According to r²SCAN, harmonic, chalcopyrite LiInSe2 in I-42d has a minimum optical phonon frequency at q = 0 (r2SCAN, imaginary given as negative) of 65 cm^-1, a frequency of the top phonon branch at Γ at the r2SCAN level, ignoring LO-TO splitting of 344 cm^-1, a lowest r2SCAN phonon frequency at zone-boundary points q = G/2 (negative if imaginary) of 37 cm^-1, a frequency of the most unstable phonon mode from r2SCAN (negative, or 0 if all modes are stable) of 0 cm^-1, a max. phonon freq. (r2SCAN) of 356 cm^-1 and a centre of gravity of the r²SCAN vibrational density of states of 178 cm^-1.
At the r²SCAN, harmonic level, LiErS₂ in R-3m (element: Li) shows a minimum optical phonon frequency at q = 0 (r2SCAN, imaginary given as negative) of 143 cm^-1, a frequency of the top phonon branch at Γ at the r2SCAN level, ignoring LO-TO splitting of 293 cm^-1, a lowest r2SCAN phonon frequency at zone-boundary points q = G/2 (negative if imaginary) of 37 cm^-1, a frequency of the most unstable phonon mode from r2SCAN (negative, or 0 if all modes are stable) of 0 cm^-1, a max. phonon freq. (r2SCAN) of 366 cm^-1 and a centre of gravity of the r²SCAN vibrational density of states of 193 cm^-1.
At the r²SCAN, harmonic level, Y₇In₃N₂ in I4/mmm shows a minimum optical phonon frequency at q = 0 (r2SCAN, imaginary given as negative) of 56 cm^-1, a frequency of the top phonon branch at Γ at the r2SCAN level, ignoring LO-TO splitting of 404 cm^-1, a lowest r2SCAN phonon frequency at zone-boundary points q = G/2 (negative if imaginary) of 24 cm^-1, a frequency of the most unstable phonon mode from r2SCAN (negative, or 0 if all modes are stable) of 0 cm^-1, a max. phonon freq. (r2SCAN) of 484 cm^-1 and a centre of gravity of the r²SCAN vibrational density of states of 173 cm^-1.
According to r²SCAN, harmonic, chalcopyrite AgAlTe₂ has a minimum optical phonon frequency at q = 0 (r2SCAN, imaginary given as negative) of 32 cm^-1, a frequency of the top phonon branch at Γ at the r2SCAN level, ignoring LO-TO splitting of 313 cm^-1, a lowest r2SCAN phonon frequency at zone-boundary points q = G/2 (negative if imaginary) of 29 cm^-1, a frequency of the most unstable phonon mode from r2SCAN (negative, or 0 if all modes are stable) of 0 cm^-1, a max. phonon freq. (r2SCAN) of 331 cm^-1 and a centre of gravity of the r²SCAN vibrational density of states of 142 cm^-1.
At the r²SCAN, harmonic level, MgCdGe2P4 in I-4 shows a minimum optical phonon frequency at q = 0 (r2SCAN, imaginary given as negative) of 83 cm^-1, a frequency of the top phonon branch at Γ at the r2SCAN level, ignoring LO-TO splitting of 384 cm^-1, a lowest r2SCAN phonon frequency at zone-boundary points q = G/2 (negative if imaginary) of 60 cm^-1, a frequency of the most unstable phonon mode from r2SCAN (negative, or 0 if all modes are stable) of 0 cm^-1, a max. phonon freq. (r2SCAN) of 404 cm^-1 and a centre of gravity of the r²SCAN vibrational density of states of 238 cm^-1.
At the r²SCAN, harmonic level, wurtzite-stannite Cu₂MgSiS₄ shows a minimum optical phonon frequency at q = 0 (r2SCAN, imaginary given as negative) of 62 cm^-1, a frequency of the top phonon branch at Γ at the r2SCAN level, ignoring LO-TO splitting of 516 cm^-1, a lowest r2SCAN phonon frequency at zone-boundary points q = G/2 (negative if imaginary) of 57 cm^-1, a frequency of the most unstable phonon mode from r2SCAN (negative, or 0 if all modes are stable) of 0 cm^-1, a max. phonon freq. (r2SCAN) of 550 cm^-1 and a centre of gravity of the r²SCAN vibrational density of states of 246 cm^-1.
At the r²SCAN, harmonic level, Sc₅Zr₃N₈ in R-3m (element: N) shows a minimum optical phonon frequency at q = 0 (r2SCAN, imaginary given as negative) of 176 cm^-1, a frequency of the top phonon branch at Γ at the r2SCAN level, ignoring LO-TO splitting of 607 cm^-1, a lowest r2SCAN phonon frequency at zone-boundary points q = G/2 (negative if imaginary) of 130 cm^-1, a frequency of the most unstable phonon mode from r2SCAN (negative, or 0 if all modes are stable) of 0 cm^-1, a max. phonon freq. (r2SCAN) of 607 cm^-1 and a centre of gravity of the r²SCAN vibrational density of states of 368 cm^-1.
At the r²SCAN+rVV10, harmonic level, trigonal Bi₂Ge₂Te₅ shows a minimum optical phonon frequency at q = 0 (r2SCAN, imaginary given as negative) of -53 cm^-1, a frequency of the top phonon branch at Γ at the r2SCAN level, ignoring LO-TO splitting of 159 cm^-1, a lowest r2SCAN phonon frequency at zone-boundary points q = G/2 (negative if imaginary) of -43 cm^-1, a frequency of the most unstable phonon mode from r2SCAN (negative, or 0 if all modes are stable) of -53 cm^-1 and a max. phonon freq. (r2SCAN) of 159 cm^-1.
At the r²SCAN, harmonic level, K4Hf5O12 in P-3m1 (element: K) shows a minimum optical phonon frequency at q = 0 (r2SCAN, imaginary given as negative) of -2 cm^-1, a frequency of the top phonon branch at Γ at the r2SCAN level, ignoring LO-TO splitting of 898 cm^-1, a lowest r2SCAN phonon frequency at zone-boundary points q = G/2 (negative if imaginary) of 35 cm^-1 and a max. phonon freq. (r2SCAN) of 898 cm^-1.
At the r²SCAN, harmonic level, Mg2ScO3 in Immm shows a minimum optical phonon frequency at q = 0 (r2SCAN, imaginary given as negative) of 259 cm^-1, a frequency of the top phonon branch at Γ at the r2SCAN level, ignoring LO-TO splitting of 514 cm^-1, a lowest r2SCAN phonon frequency at zone-boundary points q = G/2 (negative if imaginary) of 170 cm^-1, a frequency of the most unstable phonon mode from r2SCAN (negative, or 0 if all modes are stable) of 0 cm^-1, a max. phonon freq. (r2SCAN) of 603 cm^-1 and a centre of gravity of the r²SCAN vibrational density of states of 359 cm^-1.
According to r²SCAN+rVV10, harmonic, In₅As₃Se₃ in Pmm2 has a minimum optical phonon frequency at q = 0 (r2SCAN, imaginary given as negative) of 30 cm^-1, a frequency of the top phonon branch at Γ at the r2SCAN level, ignoring LO-TO splitting of 242 cm^-1, a lowest r2SCAN phonon frequency at zone-boundary points q = G/2 (negative if imaginary) of 10 cm^-1, a frequency of the most unstable phonon mode from r2SCAN (negative, or 0 if all modes are stable) of 0 cm^-1, a max. phonon freq. (r2SCAN) of 248 cm^-1 and a centre of gravity of the r²SCAN vibrational density of states of 140 cm^-1.
According to r²SCAN+rVV10, harmonic, Y₄S₅ in I4/m has a minimum optical phonon frequency at q = 0 (r2SCAN, imaginary given as negative) of 114 cm^-1, a frequency of the top phonon branch at Γ at the r2SCAN level, ignoring LO-TO splitting of 304 cm^-1, a lowest r2SCAN phonon frequency at zone-boundary points q = G/2 (negative if imaginary) of 63 cm^-1, a frequency of the most unstable phonon mode from r2SCAN (negative, or 0 if all modes are stable) of 0 cm^-1, a max. phonon freq. (r2SCAN) of 320 cm^-1 and a centre of gravity of the r²SCAN vibrational density of states of 202 cm^-1.